Hg2Cd4S3Se3 in P3m1, +1.6% biaxial strain in the (0001) plane, other dimensions held | DFT-PBEsol (remark: doubtful: the gap is so narrow that the bands may be crossed or inverted) | calculated smallest direct gap 0.031 eV
magnesium manganese niobium oxide MgMn₂NbO₆ in P1, triclinic | HSE12 | net magnetic moment 0.10 μB/atom